| Crystal | Case | Method | Remark | Activation barrier [eV] | Reaction energy (to the adsorbed products) [eV] | Reaction energy (to the separated products) [eV] | Desorption energy of the gaseous product [eV] |
|---|---|---|---|---|---|---|---|
| amorphous Si₃N₄ surface with 4.3 NH₂ nm⁻² and 4.3 NH nm⁻² | reaction C3H7Cl2Si* + H* → C3H8 + Cl2Si* at a full inhibitor layer of trichloro(propyl)silane (bound by Si(nPr)Cl3 + H* → SiC3H7Cl2* + HCl; 2.6 per nm²), 1.16 nm² cell | r²SCAN+rVV10 | this method missed its lab check on layers' densities and losses; its edge-sharing tetrahedra may be unusually reactive; one patch of a glass that a learned potential made; the slab has a lower form | 3.31 | 0.54 | 0.63 | 0.09 |